{"formula": "LaSn2Sb", "sg": "P4/mmm", "case": "As_Sb defect, 1 in 8", "xc": "PET-OMAD-S (machine-learned potential)", "substitutional energy [eV]": -0.1}
{"formula": "Bi8Te3", "sg": "C2/m", "case": "In_Bi defect (site 4 of 4), 1 in 24", "xc": "rVV10", "remark": "doubtful", "substitutional energy [eV]": 0.6}
{"formula": "HfZr2TiSe8", "sg": "P3m1", "case": "Te_Se defect (site 7 of 8), 1 in 32", "xc": "LDA", "remark": "doubtful: it includes the strain energy of another functional's geometry", "substitutional energy [eV]": 0.9}
{"formula": "Hf4O", "sg": "C2/c", "case": "Zr substituting for Hf (14-fold site), 1 in 24", "xc": "optB88-vdW", "remark": "doubtful: it includes the strain energy of another functional's geometry", "substitutional energy [eV]": 0.0}
{"formula": "Ag2HgSnS3Se", "sg": "Cm", "case": "Cl substituting for S (site 1 of 2), 1 in 12", "xc": "PBEsol", "substitutional energy [eV]": 0.0}
{"formula": "SrScPt2In", "sg": "I-4m2", "case": "Cd substituting for In, 1 in 5", "xc": "BLYP", "remark": "doubtful: it includes the strain energy of another functional's geometry", "substitutional energy [eV]": 0.1}
{"formula": "Ru2Al3", "sg": "I4/mmm", "case": "In_Ru defect, 1 in 10", "xc": "SevenNet-0 (machine-learned potential)", "substitutional energy [eV]": 1.7}
{"formula": "TaPd2", "sg": "Immm", "case": "Pb_Ta defect, 1 in 9", "xc": "r2SCAN", "substitutional energy [eV]": 1.5}
{"formula": "CsCl-type PdAl", "case": "vanadium substituting for Al, 1 in 16", "xc": "r2SCAN+D3(BJ)-ATM", "remark": "doubtful", "substitutional energy [eV]": 1.5}
{"formula": "BiO2", "sg": "Pnna", "case": "As_Bi defect (site 1 of 2), 1 in 16", "xc": "HSE06", "remark": "doubtful: it includes the strain energy of another functional's geometry", "substitutional energy [eV]": 0.6}
{"formula": "SrAu4CuGa2", "sg": "R-3m", "case": "Ag substituting for Cu, 1 in 4", "xc": "r2SCAN", "substitutional energy [eV]": 0.3}
{"formula": "KTlCl2", "sg": "P4/mmm", "case": "Sr_K defect, 1 in 8", "xc": "HSE06", "remark": "doubtful: it includes the strain energy of another functional's geometry", "substitutional energy [eV]": 0.1}
{"formula": "1T-PtS2", "sg": "P-3m1", "case": "Hf substituting for Pt, 1 in 9", "xc": "LDA", "remark": "doubtful: it includes the strain energy of another functional's geometry", "substitutional energy [eV]": -2.7}
{"formula": "MgRu2Ge2", "sg": "I4/mmm", "case": "Ag_Ru defect, 1 in 10", "xc": "MACE-MPA-0 (machine-learned potential)", "substitutional energy [eV]": 0.8}
{"formula": "InAl2NAs2", "sg": "Cm", "case": "S_N defect, 1 in 6", "xc": "HSE06", "substitutional energy [eV]": -0.7}
{"formula": "LiBC₄N₄", "sg": "P4̄3m", "case": "zinc incorporated on the boron sublattice, 1 out of 4", "xc": "r2SCAN", "substitutional energy [eV]": 4.8}